Simulation summary

1. C19H18N2O (P-1, No. 2): r²SCAN+rVV10 computed least direct gap 2.35 eV
2. CePmCl5 (P21/m, No. 11): r²SCAN+U (remark: 4f levels left out) computed least direct gap 0.51 eV
3. RbCeScSe5 (Cmcm, No. 63): hybrid DFT (HSE06) computed least direct gap 1.43 eV, computed band gap with spin-orbit coupling 1.14 eV, computed least direct gap with spin-orbit coupling 1.28 eV
4. Li3CoCr3O8 (R-3m): hybrid DFT (HSE06) computed least direct gap 2.30 eV
5. FeP2O7 (C2/m): r²SCAN+U computed least direct gap 0.75 eV
6. BaSnNb2O8 (C2/m, No. 12): hybrid DFT (HSE06) computed least direct gap 6.03 eV, computed band gap with spin-orbit coupling 5.81 eV, computed least direct gap with spin-orbit coupling 6.03 eV
7. Cs2RbRhO2 (Pnnm): hybrid DFT (HSE06) computed least direct gap 2.67 eV
8. Cs3RbOs2O8 (P-3m1): hybrid DFT (HSE06) computed least direct gap 2.55 eV
9. AgFeF5 (C2/c, No. 15): hybrid DFT (HSE06) computed least direct gap 3.01 eV
10. PtAt2Br2 (Cmmm): hybrid DFT (HSE06) computed least direct gap 0.89 eV, computed band gap with spin-orbit coupling 0.15 eV, computed least direct gap with spin-orbit coupling 0.53 eV
11. CoAs2Te2O10 (P-1, No. 2): hybrid DFT (HSE06) computed least direct gap 3.59 eV, computed band gap with spin-orbit coupling 3.48 eV
12. C10H7F2N3O (P-1): hybrid DFT (HSE06) computed least direct gap 4.29 eV, computed band gap with spin-orbit coupling 4.23 eV